Computed values

Formula & Symmetry & Functional & Result \\
\hline
Cs$_{2}$SeBr$_{4}$Cl$_{2}$ & I4/mmm & r2SCAN+rVV10 & average Cs Bader charge 0.86 e; average Se Bader charge 1.00 e; average Br Bader charge -0.42 e; average Cl Bader charge -0.52 e \\
SrMo$_{3}$(BO$_{3}$)$_{4}$ & P1 & r2SCAN+U & electron band mass 46.00 m_0 \\